Calculated properties

Q: What does SevenNet-l3i5 (machine-learned potential) give for Ni3Pd3Pt2 (space group Pmmm, orthorhombic)?
A: The lowest zone-center optical phonon frequency (negative if imaginary) is 90.77 cm^-1.

Task: estimate the r2SCAN result for Hf3TiO8 (space group P-4m2).
Answer: average electron effective mass 1.41 m_0

Task: estimate the PBEsol result for Li5NiTi2 (space group I4/mmm, tetragonal) (remark: without LO-TO splitting).
Answer: highest phonon wavenumber at q = 0 (without LO–TO splitting) 453 cm^-1

Q: What does HSE06 give for Al2WZr2 (space group P4/mbm, tetragonal)?
A: The calculated Eg is 0.00 eV.

Q: What does r2SCAN+D3(BJ) give for C6Br2N4S2 (space group P21/c) (at 6 GPa)?
A: The average volume per atom is 13.1 Å^3/atom.

Task: estimate the HSEsol result for Al3CuPtNi (space group Pmm2, orthorhombic) (P = 7.5 GPa).
Answer: calculated Eg 0.00 eV

Q: What does PBEsol give for Ga2Ag2La (space group I4/mmm, tetragonal)?
A: The average volume per atom is 20.4 Å^3/atom.

Task: estimate the PBEsol result for GaAl3Pd2Sc3 (space group P-6, hexagonal).
Answer: near-Fermi-level density of states (DOS, window half-width ≈ 0.2 eV) 0.584 states/eV per atom

Task: estimate the PBEsol result for Ni4VHf (space group Pmmn, orthorhombic).
Answer: average volume per atom 12.4 Å^3/atom

Task: estimate the LDA result for Sr3Tl (space group P4/mmm) (remark: doubtful: it relaxed to a cell whose proportions differ from the given one's by over 8%).
Answer: lowest zone-center optical phonon frequency (negative if imaginary) 53.91 cm^-1

Q: What does PET-OMat-S (machine-learned potential) give for CaLi2AsP (space group Fmm2, orthorhombic) (Fmm2 ordered phase)?
A: The E_f is -0.82 eV atom⁻¹.

Q: What does r2SCAN give for NiMoV2 (space group P4/mmm, tetragonal) (P = 6 GPa)?
A: The average volume per atom is 12.8 Å^3/atom.

Q: What does HSE06 give for NiKCl3 (space group Pm-3m, cubic) (same cell size and shape as KHgCl3)?
A: The net magnetic moment μ is 0.40 μB per atom.

Q: What does SevenNet-0 (machine-learned potential) give for Ag2SrS2 (space group I4_1/amd, tetragonal) (uniaxial [100] strain of -0.75%)?
A: The ΔE vs. the undeformed cell is 0.172 meV per atom and the longitudinal stress in uniaxial tension (+) or compression (−) is -0.304 GPa.

When unstrained CoTi (Pm-3m) is measured, the band gap is 0 eV (a metal, no gap).
Task: estimate the PBEsol result for CoTi (space group Pm-3m, cubic) (-3.6% [111] uniaxial strain, lateral dimensions fixed).
Answer: calculated Eg 0.00 eV

Task: estimate the PBEsol+SOC result for SnFe2La (space group P6_3/mmc, hexagonal).
Answer: net magnetic moment μ 0.82 μB per atom